First-principles data

crystal & space group & system & functional & result \\
\hline
tetragonal Cu3Ag & P4/mmm, no. 123 & (110) facet, 9.5-Å-thick slab & PET-OMAD-S (machine-learned potential) & surface energy 1.5 J/m2 \\
orthorhombic Co3RuSi8 & Fmmm, no. 69 & neutral Co vacancy (site 1 of 2), vs. pure elements, 24 atoms/cell & DFT (PBEsol) & defect formation energy 2.2 eV \\
tetragonal CaGe3 & I4/mmm, no. 139 & - & DFT (PBEsol) & volume 20 Å³/atom \\
hexagonal Cr2Mo & P63/mmc, no. 194 & neutral interstitial C, periodic cell with 36 atoms & DFT (r2SCAN) & density of states within about 0.4 eV of the Fermi level 1.103 states/eV per atom \\
Nb4W3 & Cm & (010) surface, 6.4 Å film & DFT (r2SCAN) & mean distance to the nearest neighbour 2.593 Å; distance between the film's outermost nuclei 4.893 Å; shortest distance between two atoms 2.452 Å \\
orthorhombic In2ZnBa5 & Pbam, no. 55 & - & SevenNet-0 (machine-learned potential) & volume 42 Å³/atom \\
triclinic CuAsO2 & P-1, no. 2 & two-dimensional structure, 2-layer slab & rVV10 & ionization energy 4.7 eV \\
monoclinic ordered Hf0.75Zr0.25IrSn & Pm, no. 6 & - & DFT (PBEsol) & calculated band gap 0.0 eV \\